Simulation summary

We ran LAK on r2SCAN geometries on an O atom (neighbours In at 2.02 Å (which has 5 O), In at 2.05 Å (5 O), In at 2.17 Å (5 O); 2.24 Å from the defect) at an O vacancy (charge +2; the missing O was bonded to 3 In; nearest metals In at 2.3 Å, In at 2.6 Å, In at 2.7 Å, Ga at 2.8 Å and Ga at 3.1 Å) in amorphous InGaZnO4 generated with a cooling rate of 3 K/ps (remark: such values missed their lab check; a learned potential made the glass) and found that its electric quadrupole coupling constant C_Q of the O-17 nucleus is 5.43 MHz and its asymmetry parameter of the nuclear quadrupole interaction is 0.33.